Calculated properties

Crystal	Symmetry	Case	measured	Functional	Remark	Result
HfZrSiGeO₈	I4̄m2, no. 119	-	-	DFT (PBEsol)	-	stiffness matrix element C33 463.7 GPa; stiffness matrix element C44 94.57 GPa; frequency of the highest optical mode at Γ in the computed cell 967.1 1/cm; ΔE_mix vs. I4̄m2 Hf₂SiGeO₈ and I4̄m2 Zr₂SiGeO₈ 0.268 meV atom⁻¹; ν_VRH 0.308; v_L (polycrystal) 7.508 km/s
Sc₆Sb₅Se	C2/m, no. 12	neutral Sc-site vacancy (site 1 of 2), periodic cell with 36 atoms	-	r2SCAN meta-GGA	-	mean outward NN displacement Δr around the defect -0.007 Å; greatest distance moved by any host atom 0.129 Å
CuAuF5	C2/c	O substituting for F (next to 1 Au), 1 in 20	-	HSE06+D3(BJ)	doubtful: it includes the strain energy of another functional's geometry	substitutional energy 3.01 eV
SnGe4Se2Te3	R3m	(11-20) surface, 4.1 Å film	-	r2SCAN meta-GGA	-	γ_surf 0.19 J m-2
Ti₄NbCN₄	I4/mmm, no. 139	-	-	PET-OMAD-S (machine-learned potential)	-	lowest optical-branch frequency at the BZ center (negative for an imaginary mode) 133.8 1/cm
InAl₄As₃Sb₂	Cm, no. 8	-	-	r2SCAN meta-GGA	doubtful	average electron effective mass 0.11 mₑ
β-UCdO₄	-	neutral Cd-site vacancy, 24-atom supercell, referenced to the pure elements	-	mBEEF	doubtful: it includes the strain energy of another functional's geometry	formation enthalpy 5.46 eV
Ru3Ir	P-6m2	(11-20) surface, 4.0 Å film	-	DFT (PBEsol)	doubtful	DOS near E_F (about ±0.2 eV) 1.589 states/eV per atom
YCo₂AlC	Cmcm, no. 63	-	-	HSE06 hybrid DFT	-	computed energy band gap 0.00 eV
VSe (vanadium monoselenide)	Pnma, no. 62	-	-	DFT-LDA	-	reflectance R at λ = 589 nm 47.03 %; optical constant n at 589 nm 3.573; extinction coefficient k at 589 nm 2.464; optical constant n at 193 nm 1.446; extinction coefficient k at 193 nm 2.190
TiTa₂WN₄	P3m1, no. 156	-	-	PET-OMat-S (machine-learned potential)	-	V/N 10.5 Å^3/atom
Pt₆Te₇I	R3m, no. 160	two widely spaced dopants	-	HISS	-	DOS near E_F (about ±0.4 eV) 0.240 states/eV per atom
CdAs₂ (cadmium diarsenide)	I4₁22, no. 98	-	band gap 1.0 eV (tetragonal)	HSE06 hybrid DFT	-	computed maximum gap around the Fermi energy 0.988 eV; computed electronic gap between occupied and empty levels 0.988 eV
SrMg₂Sn₂	P4/nmm, no. 129	(100) face, 4.7-Å-thick slab	-	HISS+SOC	doubtful: it includes the strain energy of another functional's geometry	γ_surf 0.60 J m-2
Hf2NiGeSi	-	(010) film, about 8 Å thick (on the ordered crystal's own axes), with Pd for the outermost Ge	-	SOGGA	-	work function 4.25 eV
Y₂Au₃Ga₄Al	C222, no. 21	Zn dopant on a Ga site (site 3 of 3), site fraction 1/12	-	vdW-DF-C09	-	DOS near E_F (about ±0.4 eV) 0.387 states/eV per atom